DFT results

| compound | system | functional | remark | result |
|---|---|---|---|---|
| the gas-phase ion-pair formation e⁻ + Re(O)Me → ReO⁻ + CH3⁺ + e⁻ | - | PBE0-D3(BJ)//ωB97X-D3(BJ) | not checked against measurements | 0 K thermochemical threshold energy 11.80 eV |
| interstitial C at the coincidence interface of tetragonal WSi₂(110) with N-terminated TiN(111) | energetically preferred interstitial site, solute coverage of one atom per 0.71 nm², surface unit cells matched 4:9, relative rotation 0.2°, 1.2% and 0.4% strain on TiN | DFT (r2SCAN) | not checked against measurements; an idealized interface, with no sites tried inside the TiN | segregation energy referenced to an interstitial site in bulk WSi₂ (negative values favor segregation) -4.00 eV |
| hydrogen-terminated Si(001)-2×1 surface | reaction GaCl3(g) + H* → GaCl2* + HCl(g) (exchange with a surface group; the two bonds swap partners) at a surface Si atom, cell cross-section 2.36 nm² parallel to the surface | RPBE//r²SCAN+rVV10 | not checked against measurements | precursor-state adsorption energy before reaction (negative = bound) 0.13 eV; reaction energy ΔE, separated reactants → separated products 0.42 eV; energy of the adsorbed products relative to the separated reactants, before desorption 0.60 eV; desorption energy of the gaseous product -0.18 eV |
| polar o-phase of HfO₂ (Pca2₁) | (111) film, +3% epitaxial strain | DFT (LDA) | not checked against measurements | average low-frequency dielectric constant at constant strain 24.9; static relative permittivity ε_r along the film normal at constant strain 22.7; mean electronic dielectric constant 5.14; static relative permittivity ε_r along the long axis a at constant strain 20.9; static dielectric constant along b at fixed strain 27.8; ε_33^S (static, polar axis c) 26.1 |
| hydrogen-covered AlN(0001) | reaction GaH(g) + H* → GaH2* (insertion in a surface bond) at a surface Al atom, 0.75 ML H coverage, 1.00 nm² surface cell | RPBE//r²SCAN+rVV10 | not checked against measurements | forward reaction barrier from the adsorbed state 1.23 eV; E_TS − E(separated reactants) -0.88 eV; reverse barrier height E_b,rev 1.22 eV |
| wurtzite AlN doped with 16.7% Sc on the cation sites | fully relaxed Al₄₀Sc₈N₄₈ supercell, one special quasi-random structure | r²SCAN+rVV10 | - | unit-cell dimension a 3.180 angstrom; unit-cell edge c 4.997 angstrom |
| dissociation of adsorbed Ta(NH₂)F₂ to adsorbed TaF₂ and NH₂ on N-terminated ε-TaN(101̄1) | - | harmonic transition-state theory on rev-vdW-DF2 | this method missed its lab check on barriers | log₁₀ of the forward rate constant k_f (s⁻¹) at 200 °C 6.9; log₁₀ of the forward rate constant k_f (s⁻¹) at 300 °C 8.0; log₁₀ of the forward rate constant k_f (s⁻¹) at 400 °C 8.7; log₁₀(k_−1/s⁻¹), reverse step, per site with θ = 1 for each reacting adsorbate, T = 300 °C 5.6 |
| reaction Mo((CH3)3CN)2(N(CH3)2)2* → Mo((CH3)3CN)2(CH3NCH2)(N(CH3)2)* + H* on Mo(110) | - | optB88-vdW//rev-vdW-DF2 | this method puts whole depositions too far uphill | reaction energy with each species adsorbed separately -0.86 eV |
| Si(110) with all other surface sites terminated by H | reaction SiH2CH3* + H* → SiH2* + CH4(g) (elimination from an adsorbed fragment; the group's CH3 leaves with the other site's H) at two bonded surface atoms (Ge-SiH2CH3 and Ge-H), calculated in a cell of 1.25 square nanometers | r²SCAN+rVV10 | - | μ_z(TS) − μ_z(initial surface) per cell with z pointing out of the surface 0.45 e Å; Hirshfeld charge Q_Hirsh (reacting Ge, TS) -0.07 e; Hirshfeld charge Q_Hirsh (reacting H, TS) 0.03 e; Hirshfeld charge Q_Hirsh (reacting Si, TS) 0.29 e; Hirshfeld charge Q_Hirsh (reacting C, TS) -0.13 e |
| gas-phase reaction IrCp(CO)(PF3) → IrCp(CO) + PF3 | - | PBE0-D3(BJ) | not checked against measurements; a ground state's spin is unsure | BDE_298 291.6 kJ/mol; ΔS of reaction at T = 298 K and p = 1 bar 188 J/(mol K) |
| CpH on Ru(0001) | - | detailed balance with unit sticking on r²SCAN+rVV10//rev-vdW-DF2 | the same calculation in rev-vdW-DF2 missed its lab check on binding energies | log10 k_des (s⁻¹) at 200 °C -11.0; log10 k_des (s⁻¹) at 300 °C -6.0; log10 k_des (s⁻¹) at 400 °C -2.5 |
| the gas-phase dissociative electron attachment e⁻ + SnCl4 → SnCl3⁻ + Cl | - | ωB97M-V//ωB97X-D3(BJ) | not checked against measurements | 0 K thermochemical threshold energy -0.53 eV |
| amorphous Ga₂O₃ | Ga atom (bonded to 4 O at 1.83 to 1.89 Å), quenched, defect-free, sample ID 1 | r²SCAN with semicore states | such values missed their lab check; a learned potential made the glass | nuclear quadrupole coupling constant C_Q of ⁷¹Ga -9.0 MHz |
| Ga- and Nb-codoped o-ZrO₂ (Pca2₁), Ga at 6.25% and Nb at 6.25% of the cation sublattice | fully relaxed Zr₂₈Ga₂Nb₂O₆₄ supercell, one special quasi-random structure | DFT (LDA) | not checked against measurements | mean electronic dielectric constant 5.57 |
| antipolar orthorhombic Pbca HfO₂ with cation fractions of 3.12% lanthanum and 3.12% tantalum | fully relaxed Hf₃₀LaTaO₆₄ supercell, one special quasi-random structure | r²SCAN+rVV10 | - | average effective coordination number of O 3.4; average bond length of O 2.132 angstrom |
| SiF2 adsorbed on TiN(111), with a full layer of NH in the places of the next N | coverage 1.08 per nm², intact | vdW-DF2 | an idealized termination | shortest adsorbate–surface Si–N distance 1.72 angstrom |
| amorphous In-Ga oxide (In:Ga = 1:5) | O atom (bonded to 2 Ga at 1.79 to 1.81 Å), defect-free, quenched sample 1 | HSE06 on r²SCAN geometries | such values missed their lab check; a learned potential made the glass | ¹⁷O quadrupole coupling C_Q (eQV_zz/h) 5.48 MHz |
| the aqueous cleavage of the Ge-Si bond of GeH3-SiH3 (a cluster model of SiGe) by HF | 3 further explicit waters, etchant at 1 mol/L, direct path with no adduct | ωB97M-V/SMD//B3LYP-D4 | this method missed its lab check | free energy of the pre-reaction complex with respect to the isolated reactants at 25 °C 26.4 kJ/mol; free energy of activation (ΔG‡) measured from the separate reactants for Ge-Si bond rupture accompanied by Ge-F bond formation and hydrogen transfer at 25 °C 169.6 kJ/mol; product-complex free energy at 25 °C, referenced to the free reactants 10.7 kJ/mol |
| layered hexagonal (held flat) GaN with compensating vacancies on 2.08% of the cation sites and compensating vacancies on 2.08% of the N sites | unstrained Ga₄₇N₄₇ supercell | r²SCAN+rVV10 | not checked against measurements | energy relative to the wurtzite-type (B4) structure 417.7 meV per formula unit |
| Cu–Os pair (neutral atoms, isolated) | ΔE = E_pair − ΣE_atom, lowest electronic state identified | scalar-relativistic r²SCAN | not checked against measurements | pair interaction energy at an interatomic distance of 0.8 Å 426.2 eV; pair interaction energy at an interatomic distance of 0.9 Å 250.8 eV |
| the reaction Mo((CH3)3CN)2(N(CH3)2)2* + H* → Mo((CH3)3CN)2(N(CH3)2)* + HN(CH3)2* on Si-terminated tetragonal MoSi2(112) | - | rev-vdW-DF2 | this method puts whole depositions too far uphill | reaction energy with each species adsorbed separately -1.14 eV |
| fcc Cu(111) / L10 TiAl(101) junction | layers listed bottom to top, 18:7 commensurate supercell, up to 1% strain, close-packed directions misaligned by 19° between successive crystals | RPBE | the same calculation in r2SCAN missed its lab check; an idealized interface | work of adhesion between the lower Cu and the upper TiAl 2.27 J/m² |
| a-Al₂O₃ (7.2 OH/nm²) | isopropoxodimethylaluminium adsorbed on a full inhibitor layer of aniline (bound by aniline + OH* → C6H6N* + H2O; 4.5 per nm²), surface cell area 1.11 nm², p = 10 Pa | transition-state theory on r²SCAN+rVV10 | not checked against measurements; one patch of a glass that a learned potential made; the slab has a lower form; with estimated vibrations | log10 θ_eq of the intact molecule at 250 °C, neglecting reactions -9.2 |
| Hf-substitutional Se in freestanding ML 1T-HfSe₂ | - | r²SCAN+rVV10 | - | ground-state charge for electron chemical potential at midgap 0.00 e |
| gas-phase formation of Zr(SiCl₃)Cl₃ and HCl from ZrCl₄ and SiHCl₃ by silylation | - | PW6B95-D3(BJ)//ωB97X-D3(BJ) | not checked against measurements | Δ_rH(298 K) 180.6 kJ/mol |
| clean RuAl(110) surface | surface Ru atom (bonded to H, 6 Al and 4 Ru; level with the adsorbate-free surface's top heavy atom) beside reacted (benzene)(1,3-cyclohexadiene)ruthenium (split into C12H13Ru (on Al and Ru) and H (on Ru)), adsorbed at a surface density of 1.00 × 10¹⁴ per cm² | PBEsol ΔSCF on r²SCAN+rVV10 geometries | its lab check passed, but had no case like this; its calibration, in a metal, may not carry over; other products may be lower | Fermi-referenced Ru 3d5/2 XPS binding energy calibrated to a single measured peak 278.63 eV |
| polar orthorhombic (Pca21) Hf0.5Zr0.5O2 with Gd on 6.25% of the cation sites, Ga on 6.25% of the cation sites and compensating vacancies on 3.12% of the O sites | stress-free, one quasi-random Hf14Zr14Gd2Ga2O62 cell, single domain, axis 1 the long one and 3 along the polarization as counted from fluorite | hybrid DFT (HSE06) | not checked against measurements | piezoelectric tensor element e33 -1.33 C/m²; piezoelectric tensor element e31 -1.39 C/m²; piezoelectric tensor element e32 -1.26 C/m²; piezoelectric tensor element e15 -0.09 C/m²; piezoelectric tensor element e24 0.55 C/m² |
| amorphous 5:1:6 indium-gallium-zinc oxide | O atom (bonded to 2 In and 1 Zn; to 2 In and 2 Zn without the defect; 2.43 Å from the defect) at an O vacancy holding one H (charge +1; as H on metal; the missing O was bonded to 4 In; nearest metals In at 1.9 Å, In at 2.3 Å, In at 2.3 Å, In at 2.4 Å and In at 3.8 Å) | HSE06 on r²SCAN geometries | such values missed their lab check; a learned potential made the glass | ¹⁷O quadrupole coupling C_Q (eQV_zz/h) 5.03 MHz |
| gas-phase reaction Zn(NEt2)2 + H2S → Zn(NEt2)(SH) + HNEt2 | - | ωB97M-V//PBE0-D3(BJ) | not checked against measurements | ΔH_rxn at 298 K -72.4 kJ/mol; reaction Gibbs free energy at 298 K and 1 bar -84 kJ/mol; reaction Gibbs free energy at 500 K and 1 bar -93 kJ/mol; reaction Gibbs free energy at 700 K and 1 bar -102 kJ/mol |
| substrate-free TiO₂ film (tetragonal rutile, P42/mnm) with (110) orientation and 4 layers of cations | 2×1 cell, with 2 × (O replaced by 2 F) on each face per 38 Å² cell | r²SCAN+rVV10 | not checked against measurements | mean nearest-neighbor cation–anion distance in cation layer 1 from the surface (two-face average) 1.925 angstrom; mean nearest-neighbor cation–anion distance in cation layer 2 from the surface (two-face average) 1.948 angstrom |
| Si₃₆N₂₂C₂₈H₅₄ model of a-SiCN:H at 39 at% H | reaction Si-H + HCl → Si-Cl + H2 of one molecule with one Si-H bond, attack at Si bearing 1 H, 2 N and 1 C, leaving H attached to 1 Si, at one 1.5 Å bond selected for a low-energy TS | r²SCAN+rVV10 | barely checked against measurements; the glass is a bond-switching model; probably about 0.2 eV too low, to judge by coupled cluster on molecules | transition-state energy relative to the gas-phase molecule and pristine glass 0.56 eV; activation barrier ΔE‡ referenced to the molecule's most stable precursor state at the bond 0.27 eV |
| gas-phase EI fragmentation pathway Nb(O)H + e⁻ → NbH + O⁺ + 2e⁻ | - | B2GP-PLYP-D3(BJ)//ωB97X-D3(BJ) | not checked against measurements | 0 K thermochemical threshold energy 21.45 eV |